Formula & Symmetry & System & Functional & Result \\
\hline
HfZrZn2 & P4mm & (110) surface, 4.3 Å film & MACE-MPA-0 (machine-learned potential) & surface formation energy 1.32 J/m2 \\
CoPd & R-3m & (11-20) surface, 4.0 Å film & GGA-PBE & vacuum work function 4.61 eV \\